Computed values

crystal & symmetry & method & mean imaginary part of the interband dielectric function from 800 to 2500 nm \\
\hline
Rh4ZnSi2 & P4/mmm & r2SCAN & 16 \\